Simulation summary

[r²SCAN+rVV10] OH-terminated amorphous SiO2 (4.1 OH nm⁻²), reaction SiMe3(NHSiMe3) → hmds* + H* (by N-H scission, opening one of the surface's Si-O bonds; SiMe3(NHSiMe3) = hexamethyldisilazane), 1.45 nm² cell (remark: this method missed its lab check on barriers; one patch of a glass that a learned potential made; the adsorbed and transition states count from slightly different forms of the surface; the slab has a lower form): activation energy from the adsorbed state = 1.23 eV
[HSE06-D3(BJ)//r²SCAN+rVV10] Cl/Si(100)-(2×1) at one Cl per dimer atom, reaction MoO2Cl2 → MoO2Cl2(Cl)* (in which the surface's Si-Cl bond parts, with what it took from the surface in brackets), 1.18 nm² cell (remark: r2SCAN+rVV10 missed its lab check on barriers): activation energy from the adsorbed state = 0.53 eV, apparent barrier (transition state vs. separated reactants) = 0.12 eV
[r²SCAN+rVV10] β-Si3N4(0001) with 6.0 NH2 and 6.0 NH per nm², etch step (*N)2(*NH)SiF + HF(g) → (*N)2SiF2···*NH2 (HF adding across the Si-N back bond (to *NH); biaxially strained by -4%), 1.38 nm² cell (remark: this method missed its lab check on barriers; a lower path may exist): activation barrier relative to the adsorbed reactants = 1.35 eV, E(TS) − E(separated reactants) = 0.83 eV, backward barrier = 0.61 eV
[RPBE//r²SCAN+rVV10] otherwise H-covered Si(001)-2×1, with its top three layers of Ge, reaction Cl* + H* → HCl(g) (recombinative desorption) with one atom from each of two neighbouring top atoms that aren't dimerised (GeH-Cl and GeH-H), 2.36 nm² cell (remark: r2SCAN+rVV10 missed its lab check on barriers; a lower path may exist): activation energy E_a = 1.64 eV, E_b,rev referenced to the adsorbed products = 1.54 eV